Simulation summary

Task: estimate the r2SCAN+rVV10 and r2SCAN result for In3BiS4 [Cc] (remark: signs depend on the cell's orientation).
Answer: piezoelectric matrix element d31 (strain-charge form) 5.7 pC/N, piezoelectric matrix element d32 (strain-charge form) -4.7 pC/N, piezoelectric matrix element d33 (strain-charge form) -15.8 pC/N and piezoelectric matrix element d35 (strain-charge form) -10.8 pC/N